First-principles data

Within the RPA on a reaction (on r²SCAN's orbitals), PdPtZn<sub>2</sub> (space group I4/mmm) (reaction: release_Zn) is found to have a RPA energy change ΔE on decomposition yielding solid Zn of 1.10 eV per Zn atom.